bare TiN(100) versus amorphous Si3N4 with 4.3 NH2 and 4.3 NH per nm², initial uptake of (1-ethyl-1,4-cyclohexadiene)(ethylbenzene)ruthenium after the inhibitor butanethiol (100 Pa; a layer with a one-molecule gap in each cell wherever it stays), precursor at 10 Pa | transition-state theory on optB88-vdW//r2SCAN+rVV10 (no better than guessing on published processes) (remark: r2SCAN+rVV10 missed its lab check on sticking probabilities; first steps on ideal surfaces, not a film's selectivity; one patch of a glass that a learned potential made; the limits are for a further step that takes 1 s or no time; the slab has a lower form; this approach missed its lab check on selectivity; uptake on Si3N4 is rough; uptake on TiN(100) may be too low) | lower bound of log10 of the TiN(100)-to-Si$_{3}$N$_{4}$ uptake-rate ratio at 150 °C -36.7 | lower bound of log10 of the TiN(100)-to-Si$_{3}$N$_{4}$ uptake-rate ratio at 250 °C -29.5 | lower bound of log10 of the TiN(100)-to-Si$_{3}$N$_{4}$ uptake-rate ratio at 350 °C -24.5 | upper bound of the log10 uptake-rate ratio of TiN(100) to Si$_{3}$N$_{4}$ at 150 °C -30.1 | upper bound of the log10 uptake-rate ratio of TiN(100) to Si$_{3}$N$_{4}$ at 250 °C -25.6 | upper bound of the log10 uptake-rate ratio of TiN(100) to Si$_{3}$N$_{4}$ at 350 °C -22.4